compound & space group & method & calculated E$_g$ [eV] & measured \\
\hline
orthorhombic Bi1 Cd1 Te3 Tl1 & Cmcm & DFT-HSE06 & 1.22 & - \\
orthorhombic Al1 Li5 S4 & Pmmn & DD-r²SCANH & 5.81 & - \\
triclinic Be3 Cl2 H4 & P1 & DFT-HSE06 & 6.43 & - \\
monoclinic Au1 I1 Te1 & P2$_1$/c & DFT-HSE06 & 1.44 & optical gap 0.9 eV (approximate value, spectral reflectance) \\